1. CaZn [No. 62]: MACE-MPA-0 (machine-learned potential) shear modulus (Hill average) 14.36 GPa, Young's modulus (Hill average) 37.67 GPa, Poisson's ratio (Hill average) 0.311, longitudinal speed of sound in a polycrystal 3.982 km/s, transverse speed of sound in a polycrystal 2.084 km/s, elastic Debye temperature 232.9 K